Compound	Symmetry	Method	B0 [GPa]
SrPb₂SnO	P4/mmm, #123	MACE-MPA-0 (machine-learned potential)	54
LiPtH	P4/mmm, #123	PET-OMat-S (machine-learned potential)	103
TaNb2AsP2	Imm2	PET-OMAD-S (machine-learned potential)	178
Hg3S2Se	Pmn21	PET-OMAD-S (machine-learned potential)	54